Calculated properties

MgBiSbF12 (space group P1) by HSE06+D3(BJ) => calculated smallest direct gap 5.247 eV
LaYH4 (space group #129), 2 + 2 superlattice by r2SCAN+SOC => density of states within about 0.4 eV of the Fermi level 0.255 states/eV per atom
high-pressure clinoenstatite (MgSiO3), at 2 GPa by HSE06 => calculated smallest direct gap 6.880 eV [experiment: MgSiO3 (enstatite, Pbca) at ambient pressure: band gap 8.8 eV (300 K, normal-incidence specular reflectance)]
AgCuHgGeSe4 (space group I-4), +0.5% biaxial strain in the (100) plane by HSE06 => calculated band gap 0.41 eV
4Hb-TaS2 (space group P63/mmc), -2.25% biaxial strain in the (11-20) plane by rVV10 => calculated band gap 0.00 eV
V3W5 (space group Im-3m), +1.5% biaxial strain in the (110) plane by N12 => density of states within about 0.2 eV of the Fermi level 0.582 states/eV per atom, energy relative to the unstrained cell 6.702 meV/atom, mean in-plane stress, positive in tension 4.937 GPa
Ti4PtLi (space group #123), -0.8% biaxial strain in the (110) plane by PBEsol => density of states within about 0.2 eV of the Fermi level 0.552 states/eV per atom, energy relative to the unstrained cell 0.863 meV/atom, mean in-plane stress, positive in tension -1.151 GPa
CuPt-ordered InAlP2 (space group #160) by r²SCAN => lattice constant a 4.018 Å, lattice constant c 19.73 Å, density 3.681 g/cm³, mean distance to the nearest neighbour 2.410 Å, shortest distance from Al to its first shell of neighbours 2.354 Å, longest distance from Al to its first shell of neighbours 2.427 Å
MnF3 (space group #221) by r²SCAN => highest zone-centre vibration of the computed cell 540.0 cm⁻¹, largest spin moment on one atom 3.573 μB [experiment: MnF3 (monoclinic, C2/c): ordered moment 4 μB (for Mn, 4.2 K)]
As2Te2Se (space group #71) by LDA => density of states within about 0.2 eV of the Fermi level 0.446 states/eV per atom, shear modulus (Hill average) 21.66 GPa, Young's modulus (Hill average) 57.35 GPa, Poisson's ratio (Hill average) 0.324, longitudinal speed of sound in a polycrystal 3.621 km/s, transverse speed of sound in a polycrystal 1.848 km/s
ZnSc2In (space group #47) by r²SCAN => volume 20.3 Å³ per atom
CaO3 (space group #41), +1.5% biaxial strain in the (001) plane by r²SCAN => energy relative to the unstrained cell 2.250 meV/atom, mean in-plane stress, positive in tension 2.011 GPa